Calculated properties

crystal; system; theory; remark; work function Φ of the adsorbate/substrate system [eV]
bare Pnma-NiSi(010) (shortest cell edge along b); intact adsorbed Ti(OiPr)4, areal coverage of 0.44 per square nanometer; r²SCAN on r²SCAN+rVV10 geometries; "the thin slab distorts; the surface is metastable, as it has a lower form; partly dissociated, with a bond stretched by over 18%"; 3.55
bare Ta(110); reacted TaCl5 (split into Cl3Ta (on Ta) and 2 × Cl (on Ta)), coverage 0.81 per nm²; r²SCAN on r²SCAN+rVV10 geometries; other products may be lower; 4.55
clean Pt(111) surface; adsorbed product of the step NH3 → NH2* + H* (NH3 dissociates at a bond to H), areal coverage of 0.94 per square nanometer; r²SCAN on r²SCAN+rVV10 geometries; "the program warned about the relaxation's electronic state; the product may have lower forms"; 5.14
bare Ti(0001); reacted hexafluoroacetylacetone (enol) (split into C5HF4O2 (on Ti), 2 × F (on Ti) and H (on Ti)), coverage 0.84 per nm²; r²SCAN on r²SCAN+rVV10 geometries; other products may be lower; 4.27
clean Al(111) surface; intact adsorbed WCl5, areal coverage of 0.91 per square nanometer; r²SCAN on r²SCAN+rVV10 geometries; may be in another magnetic state; 5.43